| formula | space group | system | theory | remark | top zone-centre optical mode [cm^-1] |
|---|---|---|---|---|---|
| Cu₂ScAlO₄ | P-3m1 | in the unit cell of Cu₂GaAlO₄ | PBEsol | without LO-TO splitting | 815 |
| ordered GaTe₀.₅Se₀.₅ | R3m | - | SevenNet-0+D3(BJ) (machine-learned potential) | without LO-TO splitting | 271 |